We ran r²SCAN+rVV10 on the reaction O-Zr(NMe2)(OH)2* + H2O → O-Zr(OH)3* + HNMe2 (co-reactant's ligand exchange; following O-H* + Zr(NMe2)4 → O-Zr(NMe2)3* + HNMe2 and then O-Zr(NMe2)3* + H2O → O-Zr(NMe2)2(OH)* + HNMe2 and then O-Zr(NMe2)2(OH)* + H2O → O-Zr(NMe2)(OH)2* + HNMe2; the grafted Zr is bonded to one O and one OH of the surface) on α-cristobalite SiO2(101) with 4.9 single silanols per nm² (1.63 nm² cell) (remark: not checked against measurements) and found that its reactant E_ad (negative for exothermic adsorption) is -0.89 eV, its E_rxn (non-interacting reactants to non-interacting products) is -0.54 eV, its ΔE_rxn from separated reactants to products still adsorbed on the surface is -1.60 eV and its ΔE for desorption of the volatile product is 1.06 eV.